Computed values

Nb3W2 (I4/mmm) by PBEsol -> elastic modulus C33 365.2 GPa, elastic modulus C44 55.77 GPa, Poisson's ratio (Hill) 0.361, longitudinal sound speed in the polycrystalline material 5.044 km s⁻¹, transverse wave speed c_T in a polycrystalline solid 2.350 km s⁻¹, Debye temperature (elastic) 308.4 K
tetragonal Al2CuNiIr2Ti2 (P-4m2, No. 115) by PBEsol -> elastic modulus C33 228.2 GPa, elastic modulus C44 113.9 GPa, Poisson's ratio (Hill) 0.369, longitudinal sound speed in the polycrystalline material 5.288 km s⁻¹, transverse wave speed c_T in a polycrystalline solid 2.408 km s⁻¹, Debye temperature (elastic) 338.9 K
wurtzite gallium arsenide (P63mc, No. 186) by r²SCAN -> elastic modulus C33 166.7 GPa, elastic modulus C44 38.23 GPa, Poisson's ratio (Hill) 0.233, Vickers hardness H_V from an empirical formula 7.068 GPa, longitudinal sound speed in the polycrystalline material 5.047 km s⁻¹, transverse wave speed c_T in a polycrystalline solid 2.978 km s⁻¹ [experimental value: GaAs (F-43m): Poisson's ratio = 0.24, Knoop hardness = 750 kgf/mm² (50 g load), longitudinal speed of sound = 5.15 km/s (acoustic velocity for backward Brillouin scattering), transverse speed of sound = 3.35 km/s (300 K)]
trigonal Bi2BaO6 (P-31m, No. 162) by r²SCAN -> elastic modulus C33 81.00 GPa, elastic modulus C44 30.33 GPa, Poisson's ratio (Hill) 0.318, longitudinal sound speed in the polycrystalline material 4.172 km s⁻¹, transverse wave speed c_T in a polycrystalline solid 2.157 km s⁻¹, Debye temperature (elastic) 276.7 K
hexagonal ZnAuLa2Si2 (P-6m2, No. 187) by PBEsol -> elastic modulus C33 104.0 GPa, elastic modulus C44 48.85 GPa, Drude plasma energy ħω_p averaged over directions 2.970 eV, ω_p (basal plane) 3.528 eV, direction-averaged resistivity scaling figure of merit (ρ_0λ) 16.28 10⁻¹⁶ Ω m², basal-plane resistivity scaling figure of merit (ρ_0λ) 11.91 10⁻¹⁶ Ω m²
rhombohedral InGeTe3 (R-3, No. 148) by HSE06+D3(BJ) -> elastic modulus C33 43.14 GPa, elastic modulus C44 13.04 GPa, Poisson's ratio (Hill) 0.259
tetragonal CuPt5Mg2 (I4/mmm, No. 139) by PBEsol -> elastic modulus C33 255.6 GPa, elastic modulus C44 113.6 GPa, Poisson's ratio (Hill) 0.307, longitudinal sound speed in the polycrystalline material 4.500 km s⁻¹, transverse wave speed c_T in a polycrystalline solid 2.374 km s⁻¹, Debye temperature (elastic) 323.1 K
Y3AuZn2 (P4/mmm) by HSE06 -> elastic modulus C33 104.5 GPa, elastic modulus C44 46.51 GPa, Poisson's ratio (Hill) 0.271, longitudinal sound speed in the polycrystalline material 4.090 km s⁻¹, transverse wave speed c_T in a polycrystalline solid 2.293 km s⁻¹, Debye temperature (elastic) 266.9 K
BaAuAgGe2 (I-4m2) by PBEsol -> elastic modulus C33 112.5 GPa, elastic modulus C44 41.36 GPa, Drude plasma energy ħω_p averaged over directions 5.218 eV, ω_p (basal plane) 4.703 eV, intraband plasma frequency ω_p (E ∥ c) 6.119 eV, direction-averaged resistivity scaling figure of merit (ρ_0λ) 15.08 10⁻¹⁶ Ω m²
rhombohedral BiMgNa (R-3m, No. 166) by PBEsol -> elastic modulus C33 47.17 GPa, elastic modulus C44 15.60 GPa, Poisson's ratio (Hill) 0.244, longitudinal sound speed in the polycrystalline material 3.240 km s⁻¹, transverse wave speed c_T in a polycrystalline solid 1.886 km s⁻¹, Debye temperature (elastic) 200.9 K
trigonal Cu2AgPd3 (P-3m1, No. 164) by PBEsol -> elastic modulus C33 288.3 GPa, elastic modulus C44 51.82 GPa, Drude plasma energy ħω_p averaged over directions 6.443 eV, ω_p (basal plane) 6.805 eV, intraband plasma frequency ω_p (E ∥ c) 5.650 eV, direction-averaged resistivity scaling figure of merit (ρ_0λ) 8.441 10⁻¹⁶ Ω m²
tetragonal Au3Sc2Ca (P4/mmm, No. 123) by PBEsol -> elastic modulus C33 140.9 GPa, elastic modulus C44 35.08 GPa, Poisson's ratio (Hill) 0.326, longitudinal sound speed in the polycrystalline material 3.735 km s⁻¹, transverse wave speed c_T in a polycrystalline solid 1.899 km s⁻¹, Debye temperature (elastic) 232.8 K
MgLu2HfO6 (R-3) by LDA -> elastic modulus C33 135.2 GPa, elastic modulus C44 49.04 GPa, Poisson's ratio (Hill) 0.253, longitudinal sound speed in the polycrystalline material 5.016 km s⁻¹, transverse wave speed c_T in a polycrystalline solid 2.885 km s⁻¹, Debye temperature (elastic) 416.5 K
tetragonal W2LaSi2C (P4/mmm, No. 123) by PBEsol -> elastic modulus C33 318.2 GPa, elastic modulus C44 100.8 GPa, Drude plasma energy ħω_p averaged over directions 4.030 eV, ω_p (basal plane) 4.218 eV, intraband plasma frequency ω_p (E ∥ c) 3.626 eV, direction-averaged resistivity scaling figure of merit (ρ_0λ) 15.43 10⁻¹⁶ Ω m²
trigonal Zr3HfCN3 (P3m1, No. 156) by PBEsol -> elastic modulus C33 552.3 GPa, elastic modulus C44 127.9 GPa, Poisson's ratio (Hill) 0.242, longitudinal sound speed in the polycrystalline material 7.292 km s⁻¹, transverse wave speed c_T in a polycrystalline solid 4.256 km s⁻¹, Debye temperature (elastic) 614.9 K
Cs3Ag2I (P4/mmm) by rev-vdW-DF2 -> elastic modulus C33 18.52 GPa, elastic modulus C44 7.36 GPa, Poisson's ratio (Hill) 0.216, longitudinal sound speed in the polycrystalline material 2.114 km s⁻¹, transverse wave speed c_T in a polycrystalline solid 1.272 km s⁻¹, Debye temperature (elastic) 116.8 K
tetragonal CuCoBaP2 (I-4m2, No. 119) by PBEsol -> elastic modulus C33 107.8 GPa, elastic modulus C44 51.73 GPa, Poisson's ratio (Hill) 0.282, longitudinal sound speed in the polycrystalline material 4.793 km s⁻¹, transverse wave speed c_T in a polycrystalline solid 2.640 km s⁻¹, Debye temperature (elastic) 334.9 K
tetragonal Cu2Rh4Sc2B (I4/mmm, No. 139) by PBEsol -> elastic modulus C33 263.4 GPa, elastic modulus C44 63.31 GPa, Poisson's ratio (Hill) 0.332, longitudinal sound speed in the polycrystalline material 5.710 km s⁻¹, transverse wave speed c_T in a polycrystalline solid 2.864 km s⁻¹, Debye temperature (elastic) 403.0 K
tetragonal Al4FeTi3 (P4/mmm, No. 123) by r²SCAN -> elastic modulus C33 168.7 GPa, elastic modulus C44 125.4 GPa, Poisson's ratio (Hill) 0.240, longitudinal sound speed in the polycrystalline material 7.532 km s⁻¹, transverse wave speed c_T in a polycrystalline solid 4.407 km s⁻¹, Debye temperature (elastic) 591.2 K
rhombohedral ZnMg3Hg3Se7 (R3, No. 146) by PBEsol -> elastic modulus C33 81.59 GPa, elastic modulus C44 13.69 GPa, max. Γ phonon freq. (computed cell) 281.0 cm-1, mixing enthalpy with respect to R3 Hg3Zn4Se7 and R3 Hg3Mg4Se7 1.651 meV atom⁻¹, Poisson's ratio (Hill) 0.358, longitudinal sound speed in the polycrystalline material 3.538 km s⁻¹
trigonal TlCaO6Cl (P312, No. 149) by GAM -> elastic modulus C33 104.7 GPa, elastic modulus C44 20.72 GPa, Poisson's ratio (Hill) 0.339, longitudinal sound speed in the polycrystalline material 4.822 km s⁻¹, transverse wave speed c_T in a polycrystalline solid 2.381 km s⁻¹, Debye temperature (elastic) 337.1 K
hexagonal ScCsS2 (P63/mmc, No. 194) by PBEsol -> elastic modulus C33 109.9 GPa, elastic modulus C44 29.84 GPa, Poisson's ratio (Hill) 0.249, longitudinal sound speed in the polycrystalline material 4.774 km s⁻¹, transverse wave speed c_T in a polycrystalline solid 2.760 km s⁻¹, Debye temperature (elastic) 312.5 K
tetragonal SnBe2GeP4 (I-4, No. 82) by PBEsol -> elastic modulus C33 140.6 GPa, elastic modulus C44 69.63 GPa, Poisson's ratio (Hill) 0.221, longitudinal sound speed in the polycrystalline material 6.511 km s⁻¹, transverse wave speed c_T in a polycrystalline solid 3.899 km s⁻¹, Debye temperature (elastic) 486.6 K
trigonal Zn2YCaGe2 (P-3m1, No. 164) by HSE06 -> elastic modulus C33 73.79 GPa, elastic modulus C44 38.26 GPa, Poisson's ratio (Hill) 0.219, longitudinal sound speed in the polycrystalline material 4.841 km s⁻¹, transverse wave speed c_T in a polycrystalline solid 2.904 km s⁻¹, Debye temperature (elastic) 345.5 K
rhombohedral InCdYO4 (R3m, No. 160) by PBEsol -> elastic modulus C33 185.1 GPa, elastic modulus C44 26.46 GPa, Poisson's ratio (Hill) 0.401, longitudinal sound speed in the polycrystalline material 5.244 km s⁻¹, transverse wave speed c_T in a polycrystalline solid 2.135 km s⁻¹, Debye temperature (elastic) 292.0 K
Rb2MgCdAs2 (P-4m2) by BEEF-vdW -> elastic modulus C33 28.62 GPa, elastic modulus C44 11.09 GPa, Poisson's ratio (Hill) 0.228, longitudinal sound speed in the polycrystalline material 3.159 km s⁻¹, transverse wave speed c_T in a polycrystalline solid 1.876 km s⁻¹, Debye temperature (elastic) 197.5 K
RuIr3O8 (R-3) by PBEsol -> elastic modulus C33 559.3 GPa, elastic modulus C44 147.4 GPa, Poisson's ratio (Hill) 0.292, longitudinal sound speed in the polycrystalline material 6.738 km s⁻¹, transverse wave speed c_T in a polycrystalline solid 3.652 km s⁻¹, Debye temperature (elastic) 572.6 K
Hf3STe5 (P3m1) by r2SCAN+rVV10 -> elastic modulus C33 34.83 GPa, elastic modulus C44 12.06 GPa, Poisson's ratio (Hill) 0.207
tetragonal Al2ZnNi3 (P4/mmm, No. 123) by HSE06 -> elastic modulus C33 216.8 GPa, elastic modulus C44 117.3 GPa, Poisson's ratio (Hill) 0.309
rhombohedral ScBaB2O6 (R-3, No. 148) by r²SCAN -> elastic modulus C33 86.74 GPa, elastic modulus C44 12.63 GPa, Poisson's ratio (Hill) 0.350, longitudinal sound speed in the polycrystalline material 5.672 km s⁻¹, transverse wave speed c_T in a polycrystalline solid 2.725 km s⁻¹, Debye temperature (elastic) 387.1 K
tetragonal Pt3SrP (P4mm, No. 99) by PBEsol -> elastic modulus C33 253.7 GPa, elastic modulus C44 67.92 GPa, Drude plasma energy ħω_p averaged over directions 4.675 eV, ω_p (basal plane) 4.130 eV, intraband plasma frequency ω_p (E ∥ c) 5.608 eV, direction-averaged resistivity scaling figure of merit (ρ_0λ) 12.30 10⁻¹⁶ Ω m²
Ca2RhAuN (P4/mmm) by PBEsol -> elastic modulus C33 364.6 GPa, elastic modulus C44 33.96 GPa, Drude plasma energy ħω_p averaged over directions 4.958 eV, ω_p (basal plane) 3.000 eV, intraband plasma frequency ω_p (E ∥ c) 7.467 eV, direction-averaged resistivity scaling figure of merit (ρ_0λ) 14.19 10⁻¹⁶ Ω m²